Computed values

* Mo6CaS8 (R-3): DFT (PBEsol) (remark: doubtful) density of states N(E) averaged over approximately EF ± 0.4 eV 0.455 states/eV per atom
* Ga2AlB3Sb6 (P3m1, #156): r2SCAN+rVV10 density of states N(E) averaged over approximately EF ± 0.4 eV 0.380 states/eV per atom
* GaInN2 (P4/mmm, #123): DFT (PBE) average volume per atom 11.6 Å³ per atom
* GaAl2PAs2 (P3m1, #156), (0001) in-plane biaxial strain of +1.5%: GFN1-xTB (tight binding) strain energy per atom 4.202 meV/atom, mean in-plane stress (negative in compression) 1.927 GPa